{"formula": "BiSbSe3", "case": "sheet", "xc": "PBE+D3(BJ)", "remark": "doubtful", "electron affinity [eV]": 4.94}
{"formula": "In3Se2S", "case": "isolated sheet", "xc": "LDA", "remark": "doubtful", "electron affinity [eV]": 4.77}
{"formula": "Sn2Ge2SeTe3", "case": "sheet, +0.8% biaxial strain in its plane", "xc": "HSE03", "remark": "doubtful", "electron affinity [eV]": 3.63}
{"formula": "ScSbSe2Te", "case": "isolated sheet", "xc": "WC", "remark": "doubtful", "electron affinity [eV]": 4.75}
{"formula": "Sn2SiGeSe8", "case": "sheet, +4.8% biaxial strain in its plane", "xc": "r²SCAN+rVV10", "electron affinity [eV]": 6.04}
{"formula": "BiVBr6", "case": "sheet, +3% uniaxial strain along a shortest lattice vector", "xc": "HSE06", "electron affinity [eV]": 5.13}
{"formula": "WMoS2Se2", "case": "isolated sheet, under an in-plane biaxial strain of +2.25%", "xc": "PBEsol", "electron affinity [eV]": 4.20}
{"formula": "gallium(II) sulfide", "case": "isolated sheet, under an in-plane biaxial strain of +3%", "xc": "PBE", "electron affinity [eV]": 4.47}